First-principles data

crystal & system & method & remark & increase in Gibbs energy at 25 °C across the pair of points setting the barrier in ωB97M-V [kJ/mol] \\
\hline
the aqueous cleavage of the Si-Si bond of SiH(NH2)2-SiH3 (a cluster model of silicon-rich nitride) by water & 3 further explicit waters, in pure water, associative path & B3LYP-D4/C-PCM & this method missed its lab check & 65.6 \\
the aqueous cleavage of the Si-O bond of Si(CH3)(OH)2-OSi(OH)3 (a cluster model of a low-k organosilicate) by HO2⁻ (keeping its O-O bond) & 3 further explicit waters, etchant at 1 mol/L, associative path & B3LYP-D4/C-PCM & this method missed its lab check & 85.5 \\
HF₂⁻-mediated Ti–O bond scission in the TiO₂ model cluster Ti(OH)₃-OTi(OH)₃ in water & 1 more explicit water molecule(s), etchant 1 M, mechanism in which the metal first takes up the new group & B3LYP-D4/C-PCM & this method missed its lab check; the metal has fewer neighbors than in many solids, so may react far more easily than its film; the metal may hold too few waters; with so few waters the barrier may be far off; ωB97M-V's barriers on metals are below measured ones; forms with a further bridge, which can be much lower, were left out & 54.5 \\
Ge-Ge bond of Ge(GeH₃)₂(OH)-GeH₃, a cluster model of Ge, cleaved in water by acid hydrolysis with H₃O⁺ & direct reaction in 1 M etchant without forming an adduct, 3 extra explicit solvent waters & B3LYP-D4/C-PCM & this method missed its lab check; probably too high, as the hydronium must stay beside the bond; ωB97M-V's barriers for Ge and SiGe are far above those from measured etch rates & 163.3 \\